Simulation summary

## amorphous Hf21.7Si8.5Al3.7O66
r2SCAN results
remark: a learned potential made the glass
low-frequency dielectric constant: 13.1

## amorphous Al34Ti13Te53 oxide
r2SCAN results
remark: a learned potential made the glass
low-frequency dielectric constant: 14.6

## amorphous Hf65Nb35 oxide
r2SCAN results
remark: a learned potential made the glass
low-frequency dielectric constant: 21.0

## amorphous indium-silicon-selenium (20 at.% In, 16 at.% Si and 64 at.% Se)
r2SCAN results
remark: a learned potential made the glass
low-frequency dielectric constant: 10.3

## amorphous Sb31Se63S6
r2SCAN results
remark: a learned potential made the glass
low-frequency dielectric constant: 22.8

## amorphous Si31Sb15Te54
r2SCAN results
remark: a learned potential made the glass
low-frequency dielectric constant: 16.3

## amorphous Si66Al34 oxynitride with 33% N
r2SCAN results
remark: a learned potential made the glass
low-frequency dielectric constant: 6.90

## amorphous Sn54Zn35Hf11 oxide
r2SCAN results
remark: a learned potential made the glass
low-frequency dielectric constant: 15.7

## amorphous Si19.8Y8Ge6.9O65.3
r2SCAN results
remark: a learned potential made the glass
low-frequency dielectric constant: 6.83

## amorphous Si29.1Ca9.2O50.6N11.1
r2SCAN results
remark: a learned potential made the glass
low-frequency dielectric constant: 7.29

## amorphous Si26.8Ti5.4Mg1.7O66.1
r2SCAN results
remark: a learned potential made the glass
low-frequency dielectric constant: 4.71

## amorphous Si29.3Mg6O64.7
r2SCAN results
remark: a learned potential made the glass
low-frequency dielectric constant: 4.65

## amorphous Sn58In36Al6 oxide
r2SCAN results
remark: a learned potential made the glass
low-frequency dielectric constant: 15.5

## amorphous Si83B17 oxide
r2SCAN results
remark: a learned potential made the glass
low-frequency dielectric constant: 3.77

## amorphous La21.4Sc13.6Al10.5O27.3N27.3
r2SCAN results
remark: a learned potential made the glass
low-frequency dielectric constant: 25.2

## amorphous La20.6Si20.6O31.7N27
r2SCAN results
remark: a learned potential made the glass
low-frequency dielectric constant: 17.6

## amorphous Si21.4Mg12.2Al4.6O61.8
r2SCAN results
remark: a learned potential made the glass
low-frequency dielectric constant: 6.53

## amorphous Al18.2Hf14.5La4.5O62.9
r2SCAN results
remark: a learned potential made the glass
low-frequency dielectric constant: 15.5

## amorphous Si26Al5.3Sr4.3O64.3
r2SCAN results
remark: a learned potential made the glass
low-frequency dielectric constant: 5.98

## amorphous Si26Al11.2O50.9N11.9
r2SCAN results
remark: a learned potential made the glass
low-frequency dielectric constant: 5.79

## amorphous B29.8Ca12.8O57.4
r2SCAN results
remark: a learned potential made the glass
low-frequency dielectric constant: 7.16

## amorphous germanium-tellurium-selenium-sulfur (45 at.% Ge, 8 at.% Te, 28 at.% Se and 19 at.% S)
r2SCAN results
remark: a learned potential made the glass
low-frequency dielectric constant: 16.2

## amorphous germanium-sulfur (19 at.% Ge and 81 at.% S)
r2SCAN results
remark: a learned potential made the glass
low-frequency dielectric constant: 5.23

## amorphous As46Se54
r2SCAN results
remark: a learned potential made the glass
low-frequency dielectric constant: 11.0

## amorphous Hf82Mg10La8 oxide
r2SCAN results
remark: a learned potential made the glass
low-frequency dielectric constant: 19.9

## amorphous Ge29.7Ti3.7O66.7
r2SCAN results
remark: a learned potential made the glass
low-frequency dielectric constant: 6.33

## amorphous Ge26Se64Te10
r2SCAN results
remark: a learned potential made the glass
low-frequency dielectric constant: 9.08

## amorphous Ta53La38Ti9 oxide
r2SCAN results
remark: a learned potential made the glass
low-frequency dielectric constant: 20.5

## amorphous In23.3Zn14.3W3.3O59.1
r2SCAN results
remark: a learned potential made the glass
low-frequency dielectric constant: 17.1

## amorphous In35Sn35Mg30 oxide
r2SCAN results
remark: a learned potential made the glass
low-frequency dielectric constant: 13.5

## amorphous Si65B35 oxynitride with 65% N
r2SCAN results
remark: a learned potential made the glass
low-frequency dielectric constant: 6.09

## amorphous Al20.8Hf6.8La6Ti4.2O62.2
r2SCAN results
remark: a learned potential made the glass
low-frequency dielectric constant: 15.1